Calculated properties

Within optB88-vdW, HfTiMnNiSi2 [P21/m] is found to have a largest atomic magnetic moment of 1.65 μ_B, a saturation magnetic polarisation Js of 0.00 T, a magnitude of the spin polarization at the Fermi level of 0.00 % and an energy gain of the FM state over the most stable alternative spin configuration of -26 meV per magnetic atom.
Within r²SCAN+rVV10, Pt3Sb5Ti [P1, No. 1] (remark: the magnetic order is undecided) is found to have a largest atomic magnetic moment of 0.55 μ_B, a saturation magnetic polarisation Js of 0.00 T, a magnitude of the spin polarization at the Fermi level of 42 % and an energy gain of the FM state over the most stable alternative spin configuration of 0.0 meV per magnetic atom.
Mn2SeTe2 [Cmcm, No. 63] was studied in r²SCAN+rVV10 (remark: the magnetic order is undecided), where its largest atomic magnetic moment equals 3.98 μ_B, its saturation magnetic polarisation Js equals 0.00 T and its magnitude of the spin polarization at the Fermi level equals 0.00 %.
InO3Ru [R3c, No. 161] was studied in r2SCAN meta-GGA, where its largest atomic magnetic moment equals 0.64 μ_B, its saturation magnetic polarisation Js equals 0.20 T, its magnitude of the spin polarization at the Fermi level equals 100 % and its energy gain of the FM state over the most stable alternative spin configuration equals 14 meV per magnetic atom.
ScV2Ge [P42/n] was studied in r2SCAN meta-GGA, where its largest atomic magnetic moment equals 2.00 μ_B, its saturation magnetic polarisation Js equals 0.00 T and its magnitude of the spin polarization at the Fermi level equals 0.00 %.
GaMo3O6 [P-1, No. 2] was studied in r2SCAN meta-GGA, where its largest atomic magnetic moment equals 0.10 μ_B, its saturation magnetic polarisation Js equals 0.01 T, its magnitude of the spin polarization at the Fermi level equals 14 % and its energy gain of the FM state over the most stable alternative spin configuration equals 388 meV per magnetic atom.
Within r²SCAN+U, AgF14Fe4 [P21/c, No. 14] is found to have a largest atomic magnetic moment of 4.09 μ_B, a saturation magnetic polarisation Js of 0.00 T and an energy gain of the FM state over the most stable alternative spin configuration of -102 meV per magnetic atom.
Ca8La4N18Ni3Ti6 [I4/mmm, No. 139] was studied in r2SCAN meta-GGA (remark: the magnetic order is undecided), where its largest atomic magnetic moment equals 0.68 μ_B, its saturation magnetic polarisation Js equals 0.05 T, its magnitude of the spin polarization at the Fermi level equals 80 % and its energy gain of the FM state over the most stable alternative spin configuration equals 1 meV per magnetic atom.